## m-HfO2(-111) with surface hydroxyls present as bridging OH (2.3 nm⁻²) and terminal OH (2.3 nm⁻²), MoO2Cl2 adsorbed on a full inhibitor layer of butanethiol (bound by BuSH + OH* → C4H9S* + H2O; 3.8 per nm²), less one molecule per cell,, simulation cell cross-section 1.31 nm²
r²SCAN+rVV10 results
minimum interatomic distance between Cl of the adsorbed molecule and Hf of the substrate surface: 2.82 Å
minimum interatomic distance between O of the adsorbed molecule and Hf of the substrate surface: 2.18 Å
shortest distance from the molecule's Mo to an inhibitor's S: 2.43 Å
vertical distance of the precursor's Mo above the undisturbed layer's highest heavy atom: -3.4 Å
sum of the Bader net atomic charges over the adsorbed molecule: -0.40 e